Calculated properties

Crystal, Space group, System, experiment, Theory, Remark, Result
gallium antimonate, C2/m, at the lattice parameters of ScSbO₄, -, DFT (PBEsol), doubtful, mean electronic relative permittivity 4.999; long-wavelength refractive index (mean over directions) 2.236
NaZr2N3, P-3m1, -, -, DFT (PBEsol), -, mean electronic relative permittivity 8.231; long-wavelength refractive index (mean over directions) 2.869; birefringence (extraordinary less ordinary index) -0.875
Sc₃CuO₆ (scandium copper oxide), P-1, +1.5% isotropic strain within the (010) plane, -, DFT (r2SCAN), doubtful, mean electronic relative permittivity 6.056; long-wavelength refractive index (mean over directions) 2.461
Y₃GaInN₅ (yttrium gallium indium nitride), Imm2, -, -, DFT (PBEsol), doubtful, mean electronic relative permittivity 10.95; long-wavelength refractive index (mean over directions) 3.309
Cs₂PoI₆, I4/m, +1.5% isotropic strain within the (001) plane, -, r2SCAN+D3(BJ)-ATM, -, mean electronic relative permittivity 4.408; long-wavelength refractive index (mean over directions) 2.100; birefringence (extraordinary less ordinary index) 0.009
wurtzite zinc sulfide, P6₃mc, -, "ZnS (phase not stated): electronic permittivity 5.13, refractive index 2.37 (mean index); ZnS (wurtzite, P63mc): size of the birefringence 0.004 (single crystal, at 1400 nm)", DFT (r2SCAN), -, mean electronic relative permittivity 5.388; long-wavelength refractive index (mean over directions) 2.321; birefringence (extraordinary less ordinary index) 0.024
ordered CdS₀.₈Se₀.₂, I-4, -, -, DFT (PBEsol), doubtful, mean electronic relative permittivity 6.743; mean lattice thermal conductivity at 300 K 9.854 W/(m K); lattice thermal conductivity across the c axis at 300 K 10.32 W/(m K); lattice thermal conductivity along the c axis at 300 K 8.913 W/(m K); mean lattice thermal conductivity at 300 K with a single isotope of each element 10.12 W/(m K); long-wavelength refractive index (mean over directions) 2.597
MgPb₄Se₅ (magnesium lead selenide), Immm, -, -, DFT (PBEsol), doubtful, mean electronic relative permittivity 17.89; long-wavelength refractive index (mean over directions) 4.230
Cs₂SrF₄ (cesium strontium fluoride), I4/mmm, +0.5% isotropic strain within the (001) plane, -, DFT (PBEsol), -, mean electronic relative permittivity 2.278; long-wavelength refractive index (mean over directions) 1.509; birefringence (extraordinary less ordinary index) 0.021
RbKPtC2, P3m1, -, -, DFT (PBEsol), doubtful, mean electronic relative permittivity 7.699; long-wavelength refractive index (mean over directions) 2.775
CsCaScF₆ (cesium calcium scandium fluoride), P-6, -, -, AK13, -, mean electronic relative permittivity 2.519; long-wavelength refractive index (mean over directions) 1.587; birefringence (extraordinary less ordinary index) 0.083
CaAlGa₃O₇ (calcium aluminum gallium oxide), P1, -, -, r2SCAN+D3(BJ)-ATM, -, mean electronic relative permittivity 3.018; long-wavelength refractive index (mean over directions) 1.737
ordered NaHgTe₀.₇₅Se₀.₂₅, Cm, -, -, DFT (r2SCAN), -, mean electronic relative permittivity 6.626; long-wavelength refractive index (mean over directions) 2.574
K2Cs2SSe, P4mm, -, -, AK13, -, mean electronic relative permittivity 2.870; onset of strong absorption (10 per μm) 5.066 eV; reflectance at 589 nm 7.099 %; refractive index at 589 nm 1.726; extinction coefficient at 589 nm 0.000; refractive index at 193 nm 2.442
AgZn2AlO4, I-42m, -, -, r2SCAN+D4, doubtful, mean electronic relative permittivity 4.159; long-wavelength refractive index (mean over directions) 2.039
Ag₂ZnSiS₂Te₂, C2, -, -, DFT (PBEsol), doubtful, mean electronic relative permittivity 9.370; long-wavelength refractive index (mean over directions) 3.061
cesium hydrosulfide, P2₁/m, -, -, DFT (r2SCAN), -, mean electronic relative permittivity 2.688; long-wavelength refractive index (mean over directions) 1.640
hafnium germanate, I-4m2, -, -, DFT (PBEsol), -, mean electronic relative permittivity 4.279; long-wavelength refractive index (mean over directions) 2.069; birefringence (extraordinary less ordinary index) 0.012
La₃YO₈ (lanthanum yttrium oxide), Cm, -, -, DFT (PBEsol), -, mean electronic relative permittivity 4.446; long-wavelength refractive index (mean over directions) 2.109
Rb3K3Hg3Te2Se, Imm2, at 4 GPa, -, DFT (PBEsol), -, mean electronic relative permittivity 7.586; long-wavelength refractive index (mean over directions) 2.754
RaPH, R3m, -, -, DFT (PBEsol), doubtful, mean electronic relative permittivity 6.962; long-wavelength refractive index (mean over directions) 2.639
ilmenite-type calcium stannate, -, +2% isotropic strain within the (0001) plane, -, DFT (LDA), -, mean electronic relative permittivity 3.947; long-wavelength refractive index (mean over directions) 1.987; birefringence (extraordinary less ordinary index) -0.115
Rb2KTcO4, I-4, at 10 GPa, -, HLE16, doubtful, mean electronic relative permittivity 3.011; long-wavelength refractive index (mean over directions) 1.735
CaTlInBr₄ (calcium thallium indium bromide), Cm, -, -, DFT (PBEsol), -, mean electronic relative permittivity 4.382; long-wavelength refractive index (mean over directions) 2.093